{"formula": "GdMgAsO", "sg": "P4/nmm", "xc": "DFT-r2SCAN", "maximum atom-resolved spin moment [μB]": 6.755}
{"formula": "MnBeSeTe", "sg": "P3m1", "case": "in the unit cell of ZnBeSeTe", "xc": "DFT-r2SCAN", "maximum atom-resolved spin moment [μB]": 4.386}
{"formula": "MnGaNO", "sg": "Pca21", "xc": "AM05", "remark": "not the ground state", "maximum atom-resolved spin moment [μB]": 4.270, "median optical excitation energy [eV]": 5.712}
{"formula": "NiPtF6", "sg": "R-3", "xc": "DFT-r2SCAN", "maximum atom-resolved spin moment [μB]": 1.729}